| crystal | space group | case | functional | remark | result |
|---|---|---|---|---|---|
| RbYS2 | R-3m | - | r2SCAN+rVV10 and r2SCAN | - | wavenumber of the most intense infrared band 195 cm^-1; absolute infrared intensity of the most intense band 1221 km/mol; total infrared intensity 1511 km/mol; maximum polar-mode LO frequency ωLO 318 cm^-1 |
| AlB2-type MgB2 | P6/mmm | Mg 2p core level, reference: magnesium, in space group 194 | r²SCAN | - | XPS binding energy referenced to EF 49.32 eV; XPS chemical shift -0.18 eV; initial-state contribution to the binding energy shift -0.89 eV; final-state part of the XPS binding energy shift 0.71 eV |
| Ti2VO3(PO4) | P1, #1 | - | r2SCAN+U and HSE06 | signs depend on the cell's orientation | e11 0.07 C/m2; e12 -0.16 C/m2; e13 0.08 C/m2; e14 -0.23 C/m2; e15 0.41 C/m2; e16 0.34 C/m2 |
| InVO(PO4) | P-1, #2 | at 600 kelvin | r2SCAN+U | - | κL along a 2.8 W/mK; κ_lat (b axis) 3.4 W/mK; c-axis phonon thermal conductivity kph 2.5 W/mK |
| Ba4Zr3TiO12 | I4mm | electrons | HSE06+SOC | - | 600 K Seebeck coefficient when doped to 1e+18 carriers per cubic centimeter -663 μV/K; 600 K Seebeck coefficient when doped to 1e+19 carriers per cubic centimeter -466 μV/K; 600 K Seebeck coefficient when doped to 1e+20 carriers per cubic centimeter -276 μV/K; 600 K Seebeck coefficient when doped to 1e+21 carriers per cubic centimeter -115 μV/K |
| FrZnI3 | Cmc21, #36 | at 300 kelvin | r2SCAN+rVV10 | - | 50% thermal conductivity accumulation frequency at 100 nm grain size 20 cm^-1; 90% thermal conductivity accumulation frequency at 100 nm grain size 73 cm^-1 |
| SrAg2(CO3)2 | P-3 | - | r2SCAN+rVV10 | without LO-TO splitting | top zone-centre optical mode 1403 cm^-1 |
| DyAgSn | P63mc, #186 | - | r²SCAN | - | vibrational free energy at 50 K 19 meV/atom; vibrational free energy at 100 K 13 meV/atom; vibrational free energy at 200 K -15 meV/atom; vibrational free energy at 298 K -54 meV/atom; vibrational free energy at 600 K -219 meV/atom; vibrational free energy at 1000 K -498 meV/atom |
| InSeS | P21/c, #14 | - | r2SCAN+rVV10 | - | vibrational free energy at 50 K 29 meV/atom; vibrational free energy at 100 K 24 meV/atom; vibrational free energy at 200 K 2 meV/atom; vibrational free energy at 298 K -30 meV/atom; vibrational free energy at 600 K -173 meV/atom; vibrational free energy at 1000 K -422 meV/atom |
| KCuO2 | Cmcm, #63 | - | r²SCAN | - | maximum phonon frequency 727 cm^-1; highest zone-center longitudinal optical phonon frequency 727 cm^-1; mean phonon frequency 320 cm^-1; TD derived from the average phonon frequency 614 K; largest gap in the vibrational density of states (VDOS) 106 cm^-1; zero-point energy 59.5 meV/atom |
| InGa2N3 | Cmc21 | holes | r2SCAN+SOC | - | 900 K Seebeck coefficient when doped to 1e+18 carriers per cubic centimeter 763 μV/K; 900 K Seebeck coefficient when doped to 1e+19 carriers per cubic centimeter 566 μV/K; 900 K Seebeck coefficient when doped to 1e+20 carriers per cubic centimeter 369 μV/K; 900 K Seebeck coefficient when doped to 1e+21 carriers per cubic centimeter 181 μV/K |
| La2WO6 | P212121, #19 | - | r²SCAN | - | low-frequency dielectric constant 21.8 |
| Pt2Te3 | R-3m, #166 | - | r2SCAN+rVV10 | without LO-TO splitting | top zone-centre optical mode 178 cm^-1 |
| TaFeP | Pnma, #62 | - | r²SCAN | - | ħω_ph at 50% of cumulative ρ(77 K) 16 meV |
| ZnIn2Te4 | P-42m, #111 | - | r2SCAN+SOC | The undoped crystal's own electrons and holes change the coefficient by 10 μV/K or more up to 10¹⁸ per cm³ at 900 K, and the second set's often at heavier doping and lower temperature too. Those values hang on the gap, and on giving electrons and holes the same relaxation time. r2SCAN usually makes a gap too narrow. HSE06 gives these bands a gap of 1.23 eV | intrinsic Saa(600 K) -356 μV/K; intrinsic Saa(900 K) -292 μV/K; intrinsic Seebeck coefficient along the c axis at 600 K -517 μV/K; intrinsic Seebeck coefficient along the c axis at 900 K -358 μV/K |
| AgIn5Se4S4 | P-42m, #111 | at 300 kelvin | r2SCAN+rVV10 | - | single-grain lattice thermal conductivity κl (a axis, 100 nm grain) 1.6 W/mK; κL ∥ b (within one 100 nm grain) 1.6 W/mK; single-grain lattice thermal conductivity κl (c axis, 100 nm grain) 0.52 W/mK |